Calculated properties

Calculations on one Pb atom on free-standing pristine monolayer 1T-HfSe2 with rev-vdW-DF2 on r²SCAN+rVV10 geometries (remark: the same calculation in r2SCAN+rVV10 missed its lab check; may not be converged) yield an Eb at the lowest-energy site, relative to the free atom (positive = bound) of 2.18 eV and an energy of the transition state for crossing the sheet, with the free atom as zero of 1.59 eV.

Calculations on TlCu6S4 (space group I4/mmm) (r2SCAN structure) with PBEsol + Boltzmann transport with a constant mean free path (remark: the same calculation in r2SCAN missed its lab check; so anisotropic that a polycrystal's value can lie far from the mean) yield a nH(295 K) from the magnitude of the mean Hall coefficient of 0.871 ×10²² cm⁻³ and a Hall mobility per nm of mean free path at 295 K of 2.01 cm²/(V s).

Calculations on an N atom (bonded to 2 C and Ta; one of 5 alike) of intact adsorbed Ta(NMe2)5 on hydroxylated monoclinic HfO2(-111), with 2.3 terminal OH and 2.3 bridging OH per nm² (coverage 0.76 per nm²) with r²SCAN ΔSCF on r²SCAN+rVV10 geometries (remark: not checked against measurements; at best metastable, as a reacted form is lower) yield a core-level N 1s binding-energy shift (relative to N bonded to 2 C and Ta in gaseous Ta(NMe2)5, 1.45, 1.45 and 2.04 Å from its heavy neighbours) of -0.66 eV, an initial-state part of the N 1s shift (relative to N bonded to 2 C and Ta in gaseous Ta(NMe2)5, 1.45, 1.45 and 2.04 Å from its heavy neighbours) of 0.33 eV and a final-state (screening) part of the N 1s shift (relative to N bonded to 2 C and Ta in gaseous Ta(NMe2)5, 1.45, 1.45 and 2.04 Å from its heavy neighbours) of -0.99 eV.

Calculations on gaseous HfH(iPr)3 (name: hydridotriisopropylhafnium) with ωB97X-D3(BJ) yield a net Hirshfeld charge on the Hf atom of 0.63 e, a Hirshfeld atomic charge of the terminal H on the Hf centre of -0.21 e, a least positive Hirshfeld charge on one isopropyl ligand of -0.15 e and a most positive Hirshfeld charge on one isopropyl ligand of -0.13 e.

Calculations on an O atom (bonded to 2 In and 1 Zn; 2.91 Å from the defect) at an O vacancy holding two H (charge +2; as one H on metal and a hydroxyl; the missing O was bonded to 1 In, 1 Ga and 2 Zn; nearest metals Ga at 1.8 Å, Zn at 2.1 Å, In at 2.5 Å, Zn at 2.9 Å and Zn at 3.5 Å) in amorphous In-Ga-Zn oxide (In:Ga:Zn = 4:2:3) with DFT-r2SCAN (remark: such values missed their lab check; a learned potential made the glass) yield a ¹⁷O C_Q of 4.78 MHz and a quadrupolar asymmetry of 0.56.

Calculations on tricarbonyl(2,3-dimethylbutadiene)ruthenium adsorbed on a full inhibitor layer of acetic acid (bound by AcOH + NH2* → C2H3O2* + NH3; 4.3 per nm²), less one molecule per cell, on amorphous Si3N4 with 4.3×10¹⁴ cm⁻² NH2 and 4.3×10¹⁴ cm⁻² NH (1.16 nm² cell, gas at 10 Pa) with transition-state theory on HSE06-D3(BJ)//r²SCAN+rVV10 (remark: not checked against measurements; one patch of a glass that a learned potential made; the slab has a lower form; with estimated vibrations) yield a log10 of the equilibrium site occupancy (fraction of sites) by the intact molecule at 250 °C, neglecting reactions of -7.5.

Calculations on an O atom (neighbours Ga at 1.83 Å (which has 4 O), Ga at 1.95 Å (5 O), In at 2.21 Å (6 O); 3.92 Å from the defect) at an O vacancy (charge 0; the missing O was bonded to 2 In, 1 Ga and 1 Zn; nearest metals Zn at 1.5 Å, In at 1.9 Å, Ga at 2.5 Å, In at 2.6 Å and Zn at 3.1 Å) in amorphous In-Ga-Zn oxide (In:Ga:Zn = 2:1:2) (1 eV broadening, energy scale calibrated to ZnO's measured peak) with r²SCAN with a full core hole (remark: not checked against measurements; a learned potential made the glass) yield an O K-edge XANES peak height (absolute cross section, peak 1 of 2) of 1.25 Mb and an O K-edge absorption cross section at the 2nd of 2 peaks of 0.76 Mb.

Calculations on a Ga atom (bonded to 4 O; 3.00 Å from the defect) at an O vacancy holding one H (charge +1; as H on metal; the missing O was bonded to 2 Ga and 1 Zn; nearest metals Ga at 1.9 Å, Zn at 2.4 Å, Ga at 2.9 Å, Ga at 3.0 Å and In at 3.5 Å) in InGaZnO4 in the amorphous phase with DFT-r2SCAN (remark: not checked against measurements; a learned potential made the glass; without the cell's charged background, about 0.2 eV higher per unit of positive charge; with the core hole its sign may differ) yield a Ga 1s XPS binding energy shift (initial-state approximation) referenced to the mean of all Ga sites in the defect-free film of 0.18 eV and an initial-state ΔBE(Ga 1s) vs. the same atom without the defect of 0.17 eV.

Calculations on wurtzite AlN with 4.17% Sr and 4.17% Hf on the cation sublattice (stress-free, one quasi-random Al44Sr2Hf2N48 cell) with DFT-HSE06 yield a c-axis longitudinal acoustic velocity with piezoelectric stiffening of 9.68 km/s.

Calculations on C_P in InP (charge -1, Td symmetry, local vibrational mode: the only one, 3-fold degenerate) with PBEsol at r²SCAN's lattice yield an ω_harm (64-site cell, 1 k-point) of 512 cm-1.

Calculations on the reaction Mg(acnac)* + Hacnac(g) → Mg(acnac)2* + H* (on O) (acnac = 4-iminopent-2-en-2-olate) at a top Mg atom (originally bonded to 5 O) on pristine MgO(100) surface (1.41 nm² cell) with r²SCAN+rVV10 (remark: not checked against measurements) yield a reaction energy for uptake of the ligand of -1.33 eV.

With HSE06 on r²SCAN geometries, we obtain for C (space group Fd-3m) (in tension along [221], other stresses relaxed) (remark: the same calculation in r2SCAN missed its lab check) an estimated ideal tensile strength σ_ideal at the r2SCAN peak-stress strain of 103.5 GPa.

Calculations on the reaction RuCpEt(CO)2 → Ru(C5H5)Et(CO)* + CO (RuCpEt(CO)2 = dicarbonyl(cyclopentadienyl)(ethyl)ruthenium) on W native oxide, modeled as a-WO3 with 4.1 OH/nm² (1.46 nm² cell) with optB88-vdW//r²SCAN+rVV10 (remark: r2SCAN+rVV10 missed its lab check on barriers; may be too low, as electrons probably enter the slab's coarsely sampled conduction band; one patch of a glass that a learned potential made) yield an activation barrier from the adsorbed state of 1.91 eV and a transition-state energy relative to the separated reactants of 0.98 eV.

With HSE06 on r²SCAN geometries, we obtain for an O atom (bonded to 2 Ga and 2 Zn at 1.99 to 2.05 Å) in In-Ga-Zn oxide (amorphous, 1:3:6 metal atomic ratio) (defect-free, quenched sample 4) (remark: such values missed their lab check; a learned potential made the glass) a ¹⁷O C_Q of 3.73 MHz.

With rev-vdW-DF2, we obtain for cyclic CH2CH2CH2CH2CH2 adsorbed on the Rh(211) surface an adsorption-induced change in zero-point energy of -0.07 eV, a Bader net charge Q_ads of 0.04 e, a Δφ on adsorption at 1.07 nm² per adsorbate of -0.64 eV and a highest unscaled harmonic adsorbate frequency ω_max of 2999 cm-1.

With PBEsol on r²SCAN+rVV10 geometries, we obtain for Ga/Sb co-substituted anatase TiO2 with 2 Ga and 2 Sb on the Ti sublattice per 8 f.u. (lowest arrangement found, stress-free, space group P2, the ideal anatase cell's axes a ≤ b) (remark: this method missed its lab check) an a-axis high-frequency permittivity ε∞ of 5.12, an ε∞ along b of 5.12 and an ε∞ (E ∥ c) of 5.16.